Compound	Symmetry	System	Functional	Remark	Result
β-Si3N4	P63/m	Mg on Si's site next to Si on N's site, on the N site with 3 Si neighbours at a mean 1.74 Å, net spin 1 μB at charge +2 and 0 μB at charge +1, in a metastable form at charge +1	DFT-r2SCAN	it has rearranged away from the named sites; this method missed its lab check	trap level E$_t$ − E$_v$ (+/2+) 2.61 eV; trap depth E$_c$ − E$_t$ (+/2+) 2.38 eV
amorphous In-Zn oxide (In:Zn = 1:2)	-	O atom (bonded to 2 In and 2 Zn; 2.69 Å from the defect) at an O vacancy with two H 4.1 and 4.2 Å away (charge 0; as two H on metals; the missing O was bonded to 4 In; the metals nearest to the vacant site are In at 2.3 Å, In at 2.6 Å, In at 2.6 Å, In at 2.8 Å and Zn at 3.0 Å)	LAK on r2SCAN geometries	such values missed their lab check; a learned potential made the glass	¹⁷O C_Q 3.29 MHz
amorphous Ga-Zn-O with Ga:Zn = 2:1	-	O atom (bonded to 3 Ga; 2.76 Å from the defect) at an O vacancy (charge 0; the missing O was bonded to 2 Ga and 1 Zn; nearest metals Zn at 1.6 Å, Ga at 1.7 Å, Ga at 2.4 Å, Ga at 3.1 Å and Ga at 3.2 Å)	LAK on r2SCAN geometries	such values missed their lab check; a learned potential made the glass	¹⁷O C_Q 6.14 MHz
In-Ga-Zn oxide (amorphous, 4:1:1 metal atomic ratio)	-	O atom (bonded to 2 In and 1 Ga; 2.88 Å from the defect) at an O vacancy holding one H (charge +1; as H on metal; the missing O was bonded to 3 In and 1 Zn; nearest metals In at 2.2 Å, In at 2.3 Å, Zn at 2.5 Å, In at 2.6 Å and Ga at 3.3 Å)	HSE06 on r2SCAN geometries	such values missed their lab check; a learned potential made the glass	¹⁷O C_Q 3.61 MHz
wurtzite AlN	P63mc	Li on Al's site next to S on N's site, charge +2, spin 3/2, about C3v symmetry, nucleus: S with 3 Al at 2.27 Å and 1 Li at 2.30 Å, part of the defect, 2.98 Å from the atom with the most spin	DFT-HSE06	the ground state is unsure; the isotropic part lacks core polarization	A$_{iso}$(³³S) 25.4 MHz; uniaxial hyperfine constant (A∥ − a)/2 of sulfur-33 2.94 MHz
clean Si-Co-Si trilayer-terminated CoSi$_2$(111)	-	C atom (bonded to 3 H and N; one of 2 alike) of intact adsorbed SiH3(NMe2), coverage 0.91 × 10¹⁴ cm⁻²	r2SCAN+rVV10	at best metastable, as a reacted form is lower	bond distance R(C–H) 1.09 Å; bond distance R(C–N) 1.50 Å; z − z(top heavy atom of the adsorbate-free surface) 2.6 Å
reaction PtF6(g) + 3/2 (CH3)2NNH2(g) → Pt(s) + CH3NCH2(g) + HCN(g) + 1/2 N2(g) + 6 HF(g)	-	-	CCSD(T) with measured sublimation enthalpies	-	change in enthalpy on reaction, ΔH, at 298 K -10.61 eV
amorphous-phase GaF$_3$	-	ligand transfer F* + Si(CH3)4 → CH3* + SiF(CH3)3, which hands CH3 to a top Ga atom (originally bonded to 5 F), 1.39 nm^2 surface supercell	HSE06-D3(BJ)//r2SCAN+rVV10	r2SCAN+rVV10 missed its lab check on barriers; one site of one small amorphous model; the product has a lower form	overall barrier including desorption (largest rise from any state to a later one) 1.25 eV
step in which adsorbed Rh(CH$_2$CHCH$_2$)(CO)$_2$ and adsorbed O react to give adsorbed Rh(CH$_2$CHCH$_2$)(CO) and adsorbed CO$_2$ on Rh(100)	-	-	rev-vdW-DF2	this method missed its lab check; the saddle is only one stage's, and another may be higher; DFT didn't follow the whole path	activation energy relative to the separately adsorbed reactants 1.10 eV
AlTa$_2$C	P6$_3$/mmc, hexagonal	vacancy-assisted Sc migration, initial configuration Sc on Al site plus V(Al), ground-state pair has Sc shifted to the Ta site	optB86b-vdW on r2SCAN geometries	the same calculation in r2SCAN missed its lab check; diffusion in real samples may be far faster	E$_a$ for diffusion, equilibrium c$_v$, vs. bulk Al 3.93 eV
product complex of the gas-phase ligand exchange Ir(hfac)(CO)2 + Al(CH3)3 → Ir(CH3)(CO)2 + Al(hfac)(CH3)2	-	singlet; hfac: hexafluoroacetylacetonate	ωB97X-D3(BJ)	-	entropy relative to the separated reactants at 298 K and 1 bar -188.2 J/(mol K); Ir···Al separation in the additional bonding contact between the reactants 2.36 Å; Mayer bond order (MBO) of the additional Ir–Al bond linking the reactants 0.86; Ir···C separation in the additional bonding contact between the reactants 2.13 Å; Mayer bond order (MBO) of the additional Ir–C bond linking the reactants 0.78; sum of Hirshfeld charges on the atoms of the first reactant -0.02 e
polar Pca2₁ ZrO$_2$ with cation-site Y and anion-site Cl fractions of 6.25% and 3.12% respectively	-	0 GPa, Zr$_{30}$Y$_2$O$_{62}$Cl$_2$ quasirandom supercell, single configuration	DFT (LDA)	not checked against measurements	unit-cell dimension a 5.254 Å; lattice parameter b 5.065 Å; lattice constant c 5.066 Å
W	Im$\bar{3}$m, cubic	Ge_W at a ⟨100⟩-type edge dislocation, slip vector ⟨100⟩ on (011), line sense along ⟨011⟩, one defect per 8.9 Å of dislocation length	DFT-PBEsol	-	nearest-neighbor distance of Ge at the dislocation core 2.52 Å; Loewdin partial charge of the germanium atom at the dislocation core -0.44 e; distance from the dislocation core center to the most stable site 1.6 Å; ΔV/V (Voronoi) of its most favorable site in the clean core -5.7 %
Si0.5Ge0.5(100)-(2×1), with one Cl on each dimer atom	-	one impact of a neutral 25 eV Ne atom, incident along the normal, aimed at a point 0.1 Å from the highest Si atom, on a line that passes 0.64 Å from Cl 1.9 Å above the top and 0.10 Å from Si at the top, slab at 0 K, at the moment of the greatest force on the projectile	RPBE on r2SCAN geometries	not checked against measurements; one trajectory, not a mean	E$_{pot}$ − E$_{pot}$(slab at rest, projectile at ∞) 13.49 eV
alpha-Al2O3	R-3c	Cl on O's site next to Zr on Al's site, in its lowest form at each charge	DFT-HSE06	the supercell may bias an open shell's anisotropy; not checked against measurements	linear strain dependence of the formation energy under in-plane biaxial tension on (001), defect charge +1, Fermi level pinned at the valence band edge -542 meV/%; minimum ∂E$_{form}$/∂ε over orientations, uniaxial tension along [100] with lateral relaxation, charge state +1, Fermi level at E$_v$ -217 meV/%; upper limit over orientations of the formation energy vs. tensile strain slope, uniaxial stress along [100], charge +1, Fermi energy at the valence band edge -173 meV/%
CH$_3$O adsorbed on the Ru(10$\bar{1}$5) surface precovered with 5.9 × 10^14 C$_2$H$_5$/cm²	-	cell cross-section 1.35 nm^2	rev-vdW-DF2	this method missed its lab check on clean surfaces; the layer rearranges into a higher form than its reference, and a lower one may exist; the layer has a lower arrangement that the search missed; the search may have missed a lower arrangement of the layer	formation energy referenced to gas-phase CH$_4$, H$_2$O and H$_2$ 0.89 eV; shift in adsorption energy vs. the clean surface (positive if weaker) 0.92 eV
interstitial carbon near the 4H-SiC(1$\bar{1}$00)/SiO$_2$ interface	-	1.0 Å into the amorphous SiO2 from interface 2, bonded to 1 C + 1 O at charge +2, bonded to 1 C + 1 O + 1 Si at charge -2, Fermi level at the VBM of 4H-SiC, against graphite	HISS	one site in one model; not converged with the cell's size; not checked against measurements	formation energy, charge state -2 10.31 eV
free-standing (110)-cut slab of CaF₂-type CeO$_2$ (Fm-3m) containing 8 cation planes	-	NH$_3$ adsorbed on both faces, 2 per 42 Å² on each	r2SCAN+rVV10	not checked against measurements	Δd_1,2/d$_{bulk}$ (cation layers counted from the surface, average of both surfaces) -10.1 %; Δd_2,3/d$_{bulk}$ (cation layers counted from the surface, average of both surfaces) 5.1 %; Δd_3,4/d$_{bulk}$ (cation layers counted from the surface, average of both surfaces) -2.5 %; Δd_4,5/d$_{bulk}$ (cation layers counted from the surface, average of both surfaces) 1.9 %
CaF2	Fm-3m	O on F's site next to a vacancy of F, charge -1, C2v symmetry, local vibrational mode: the 2nd highest of 3	HSE06 at r2SCAN's lattice	-	harmonic frequency ω 470 cm⁻¹
monoclinic HfO2	P21/c	Sn on Hf's site next to interstitial H, net spin 0 μB at charge +1 and 1 μB at charge 0	r2SCAN + one-dimensional multiphonon theory with HSE06 coupling	one charge is never the lowest (negative U); from an extrapolated curve; near or past the s-wave limit, so it only shows fast capture; such values missed their lab check badly, and real capture can be far faster	direct nonradiative multiphonon electron capture cross section at room temperature, initial charge state +1 4.9e-13 cm²
wurtzite GaN	P63mc	Fe on Ga's site next to interstitial N, net spin 4 μB at charge +2 and 3 μB at charge +1	DFT-r2SCAN	the spin is unsure; may be a broken-symmetry spin state; one charge would lose its carrier to a band	generalised configuration coordinate offset ΔQ between the +2 and +1 charge states 2.11 amu^½ Å; largest atom displacement on changing charge state, +2/+1 0.18 Å
(101) face of α-cristobalite (SiO$_2$) bearing 4.9 single silanols (≡Si–OH) per square nanometre	-	reaction O-AlMe(OH)* + H2O → O-Al(OH)2* + CH4 (co-reactant's ligand exchange; following O-H* + AlMe3 → O-AlMe2* + CH4 and then O-AlMe2* + H2O → O-AlMe(OH)* + CH4; the grafted Al is bonded to one O and one OH of the surface), slab area 1.63 nm² per cell	r2SCAN+rVV10	not checked against measurements	energy of the separated products relative to the separated reactants -1.41 eV; E$_{rxn}$ at the preferred site among those considered (non-interacting reactants to non-interacting products) -1.52 eV; reaction energy from isolated reactants to adsorbed products (before desorption) -1.57 eV; E$_{des}$ of the gas-phase product 0.15 eV
TiN	Fm-3m	adsorbed atomic N on the (100) surface, unreconstructed, with the step along [010], on the vicinal (501) surface with terraces 10.5 Å wide, one N per 8.4 Å of step, with N at the step, bonded to 1 N of the step's edge, 1 Ti of the step's edge and 1 Ti of the terrace	DFT-PBEsol	not checked against measurements; on a coarse k-mesh; may be a saddle	site energy referenced to the most favourable position at the step 0.91 eV
initially clean NiSi(010) (Pnma setting, b the shortest axis) after adsorption of 14.2 N/nm²	-	1.13 nm^2 surface supercell	r2SCAN+rVV10	a rebuilt layer, which a real surface needn't reach; from a provisional projection; the starting surface has a lower form	mean Ni–N ICOHP for added N bonded to 1 Ni and 2 Si -2.15 eV; mean N-Ni bond order ICOBI for added N bonded to 1 Ni and 2 Si 0.32; mean N-Si ICOHP for added N bonded to 1 Ni and 2 Si -9.26 eV; mean nitrogen–silicon bond order ICOBI for newly added nitrogen bonded to 1 nickel and 2 silicon 0.95
InAlP2 (P-4m2) with Sn on 6.25% of the Al sites (6.8×10²⁰ cm⁻³)	-	ordered alloy, periodic array of neutral dopants, at the undoped r2SCAN lattice, no spin-orbit coupling	TASK on r2SCAN geometries	not checked against measurements	total magnetic moment per dopant 1 μB; local spin moment m_Sn 0.17 μB; local magnetic moment on the neighbors of Sn 0.36 μB
the reaction O2* → 2 O* on Ir(111) precovered with 3.1 acac per nm²	-	1.61 nm² cell, acac: acetylacetonate	harmonic transition-state theory on optB88-vdW//rev-vdW-DF2	the same calculation in rev-vdW-DF2 missed its lab check on clean surfaces' barriers; the layer rearranges into a lower form than its reference; an adsorbed state may be short-lived; the layer has a lower arrangement that the search missed; counts from the reactant's rearranged layer; the search may have missed a lower arrangement of the layer	log10(k$_1$/s⁻¹), forward step, T = 200 °C 12.8; log10(k$_1$/s⁻¹), forward step, T = 300 °C 12.8; log10(k$_1$/s⁻¹), forward step, T = 400 °C 12.9
Ar impurity at the Σ9 (221)[1$\bar{1}$0] symmetric tilt grain boundary in body-centered cubic Mo	-	energetically preferred site, 0.89 nm² of boundary area per solute atom	DFT-r2SCAN	-	shortest Ar-Mo distance from the solute 2.82 Å; Bader charge of solute Ar -0.19 e; Voronoi volume of the Ar solute 20.8 Å^3
tetragonal (P42/nmc) Hf0.5Zr0.5O2 with Er on 6.25% of the cation sites and compensating vacancies on 1.56% of the O sites	-	clamped to the polar phase's (111) plane at 0% biaxial strain, in its own lowest orientation, one quasi-random Hf15Zr15Er2O63 cell	r2SCAN+rVV10	this method missed its lab check	relative energy (polar Pca2_1 film = 0) 21.9 meV per formula unit
4H-SiC	-	Pd-on-Si substitution, 4H polytype, Si(h) site, q = +2, no phonon-carrier scattering, defect concentration 1×10²⁰ cm⁻³, directionally averaged	r2SCAN + T-matrix and Boltzmann transport	this method missed its lab check on dopants that give free carriers; the defect's scattering is probably a little low	lattice thermal conductivity reduction at room temperature 62 %; added lattice thermal resistivity Δ(1/κ$_L$) at room temperature 3.8 m K/kW
a 6-atom Cu cluster on θ-TaN(0001), with a full layer of NH in the places of the next N	-	-	DFT-PBEsol	an idealized termination; the same calculation in r2SCAN+rVV10 missed its lab check; reactions weren't searched for, so a lower one may exist	energy of a surface-bond-breaking form relative to the ground-state intact form -2.15 eV
diamond-cubic Ge	Fd-3m	Bi on Ge's site next to Sn on Ge's site, at the measured lattice, charge +1	DFT-r2SCAN	such values missed their lab check; one k-point can split like atoms by about 0.3 eV	initial-state Ge 2p core-level shift (CLS) in binding energy vs. pristine bulk, mean over 3 atoms 3.2 Å from the defect centre 0.09 eV; initial-state Ge 2p core-level shift (CLS) in binding energy vs. pristine bulk, mean over 3 atoms 3.4 Å from the defect centre 0.39 eV; initial-state Ge 2p core-level shift (CLS) in binding energy vs. pristine bulk, mean over 2 atoms 4.2 Å from the defect centre 0.20 eV; initial-state Ge 2p core-level shift (CLS) in binding energy vs. pristine bulk, mean over 5 atoms 4.3 Å from the defect centre 0.24 eV; initial-state Ge 2p core-level shift (CLS) in binding energy vs. pristine bulk, mean over 3 atoms 5.1 Å from the defect centre 0.14 eV; initial-state Ge 2p core-level shift (CLS) in binding energy vs. pristine bulk, mean over 3 atoms 5.2 Å from the defect centre 0.21 eV
uncoated rutile-phase TiO$_2$(110)	-	ordered monolayer of the carboxylic acid C12H24O2 (R-COOH → RCOO* + H*, R = undecyl, H* on a surface anion), 2.61 × 10¹⁴ molecules/cm², 1 per cell	r2SCAN+rVV10 on rev-vdW-DF2 geometries	this kind of calculation missed its lab check; sensitive to the slab's thickness; such changes were mostly too negative	work function shift ΔΦ on coating (vacuum-level step, excluding band bending) -1.50 eV